Simulation summary

Sr2GeP2 (P2_1/c) was studied in DFT (r2SCAN), where its r2SCAN Eg w/o SOC equals 0.77 eV. Ag4BrClF2 (Pmmn) was studied in DFT (r2SCAN), where its r2SCAN Eg w/o SOC equals 0.84 eV. NbAsPCl13 (Cmc21) was studied in DFT (r2SCAN), where its r2SCAN Eg w/o SOC equals 2.64 eV. Within DFT (r2SCAN), BaSr2Si3O9 (P-1) is found to have a r2SCAN Eg w/o SOC of 5.23 eV.